DFT results

chalcopyrite CuGaSe<sub>2</sub> (110); HSE06, as a correction to r2SCAN+rVV10; ionization energy of the lowest-energy surface (HSE06) 5.63 eV; electron affinity χ calculated with HSE06 4.09 eV [measured: CuGaSe2 (I-42d): electron affinity 4 eV]
Tl<sub>2</sub>MoOF<sub>5</sub> (100) (space group I4mm, tetragonal); HSE06, as a correction to r2SCAN+rVV10 (remark: the crystal distorts in a learned potential); ionization energy of the lowest-energy surface (HSE06) 6.52 eV; electron affinity χ calculated with HSE06 3.42 eV
wurtz-stannite Cu<sub>2</sub>HgSiS<sub>4</sub> (010); HSE06, as a correction to r2SCAN+rVV10; ionization energy of the lowest-energy surface (HSE06) 5.86 eV; electron affinity χ calculated with HSE06 4.18 eV
Ba<sub>3</sub>ZnO<sub>4</sub> (0001) (space group R-3c, rhombohedral); HSE06, as a correction to r2SCAN+rVV10; ionization energy of the lowest-energy surface (HSE06) 3.58 eV; electron affinity χ calculated with HSE06 0.11 eV
In(TeO3)F (space group P21/c), (100) surface; HSE06, as a correction to r2SCAN+rVV10; ionization energy of the lowest-energy surface (HSE06) 7.35 eV; electron affinity χ calculated with HSE06 2.50 eV
defect chalcopyrite HgIn<sub>2</sub>Se<sub>4</sub> (100); HSE06, as a correction to r2SCAN+rVV10 (remark: about 0.3 eV less on a face of like energy); ionization energy of the lowest-energy surface (HSE06) 6.65 eV; electron affinity χ calculated with HSE06 5.20 eV
Cs<sub>2</sub>GeSe<sub>3</sub> (11-1) (space group C2/m, monoclinic); HSE06, as a correction to r2SCAN+rVV10 (remark: about 0.9 eV more on a face of like energy); ionization energy of the lowest-energy surface (HSE06) 4.82 eV; electron affinity χ calculated with HSE06 2.13 eV
SrZnPF (102) (space group P4/nmm, tetragonal); HSE06, as a correction to r2SCAN+rVV10; ionization energy of the lowest-energy surface (HSE06) 4.03 eV; electron affinity χ calculated with HSE06 2.32 eV